DFT results

Formula, Symmetry, System, Theory, Result
La5InAl4, P4/mmm, "Pb_Al center (site 2 of 2), 1 out of 16", HSE06, mean density of states in a window of roughly ±0.4 eV centred on EF 0.339 states/eV per atom
Y2FeCo3(10-10) surface, P63/mmc, film thickness 4.4 Å, optPBE-vdW, net magnetization 0.97 Bohr magnetons per atom